Computed values

Calculations on a neutral O vacancy (V_O) (site 6 of 6) in MgCdZn4O6 (space group Pm) (24 atoms per supercell, pure elements as reference) with PBEsol yield an E_form of 3.16 eV. Calculations on neutral N in an interstitial position (N_i) in IrAg2Zn5 (space group C2/m) (32 atoms per supercell, pure elements as reference) with r²SCAN yield an E_form of 1.79 eV. With PBEsol, we obtain for a neutral O vacancy (V_O) (site 3 of 4) in Sr3Al2Hf3O12 (space group R3) (40 atoms per supercell, pure elements as reference) an E_form of 6.42 eV. Calculations on a neutral Zn antisite on the Te site (Zn_Te) (next to 4 Zn) in ordered Hg0.25Zn0.75S0.25Te0.75 (space group P3m1) (32 atoms per supercell, pure elements as reference) with r2SCAN+SOC (remark: doubtful: it includes the strain energy of another functional's geometry) yield an E_form of 3.44 eV. Calculations on a neutral Ag vacancy (V_Ag) in Mg6Ag2Ga (space group P-3m1) (36 atoms per supercell, pure elements as reference) with r²SCAN yield an E_form of 0.89 eV. Calculations on a neutral S vacancy (V_S) in Cd2OS (space group P3m1) (36 atoms per supercell, pure elements as reference) with r2SCAN+D4 yield an E_form of 1.59 eV. Calculations on a neutral Pd antisite on the Ti site (Pd_Ti) in Ti2PdSi2 (space group P4/mbm) (30 atoms per supercell, pure elements as reference) with PET-OMat-S (machine-learned potential) yield an E_form of 0.97 eV. Calculations on a neutral Zn antisite on the Ca site (Zn_Ca) (12-fold site) in Ca2Ag5Zn2 (space group P4/mmm) (36 atoms per supercell, pure elements as reference) with r2SCAN+SOC (remark: doubtful: it includes the strain energy of another functional's geometry) yield an E_form of 0.67 eV.